Task: estimate the PBE result for C at the N position (site 4 of 4) in GaAl3N4 [P3m1, #156] (doped with 25% carbon and biaxially strained by +3% in the (0001) plane).
Answer: calculated electronic gap between occupied and empty levels 0.000 eV